Computed values

At the r2SCAN level, NbMoB2 in Amm2 shows an elastic stiffness constant C44 of 224 GPa, an elastic stiffness constant C55 of 194 GPa and an elastic stiffness constant C66 of 246 GPa.
According to r2SCAN+rVV10, C₁₃H₁₆BNO₂ in No. 15 has an elastic stiffness constant C11 of 14.9 GPa, an elastic stiffness constant C12 of 4.1 GPa, an elastic stiffness constant C13 of 7.0 GPa, an elastic stiffness constant C22 of 28.4 GPa, an elastic stiffness constant C23 of 2.3 GPa and an elastic stiffness constant C33 of 10.3 GPa.
At the r2SCAN+rVV10 level, PtAsS4 in C2/m shows an elastic stiffness constant C46 of -5.4 GPa.
According to r2SCAN, Ti₂Bi in No. 139 has an elastic stiffness constant C11 of 113 GPa, an elastic stiffness constant C12 of 46.0 GPa, an elastic stiffness constant C13 of 55.2 GPa, an elastic stiffness constant C33 of 144 GPa, an elastic stiffness constant C44 of 25.5 GPa and an elastic stiffness constant C66 of 56.0 GPa.
At the r2SCAN level, Zr₇O₈N₄ in No. 1 shows an elastic stiffness constant C45 of -11.6 GPa, an elastic stiffness constant C46 of -3.6 GPa and an elastic stiffness constant C56 of 2.0 GPa.
According to r2SCAN, Sc5Ge4 in C2/m has an elastic stiffness constant C46 of -1.9 GPa.
At the r2SCAN level, BaPtO₂ in No. 63 (remark: elastically unstable) shows an elastic stiffness constant C11 of 117 GPa, an elastic stiffness constant C12 of 60.3 GPa, an elastic stiffness constant C13 of 14.7 GPa, an elastic stiffness constant C22 of 152 GPa, an elastic stiffness constant C23 of 43.3 GPa and an elastic stiffness constant C33 of 97.0 GPa.
According to r2SCAN+rVV10, Au₂Se in No. 129 has an elastic stiffness constant C11 of 88.0 GPa, an elastic stiffness constant C12 of 30.7 GPa, an elastic stiffness constant C13 of 19.9 GPa, an elastic stiffness constant C33 of 32.5 GPa, an elastic stiffness constant C44 of 5.0 GPa and an elastic stiffness constant C66 of 29.7 GPa.